Simulation summary

Y8As3NSe4 [R-3m]; DFT (r2SCAN); shortest Y–N distance 2.59 Å; shortest Y–As distance 2.80 Å; shortest Y–Se distance 2.89 Å
Rb2Pu2O7 [P21/c]; r2SCAN+U; shortest Pu–O distance 1.82 Å; shortest Rb–O distance 2.78 Å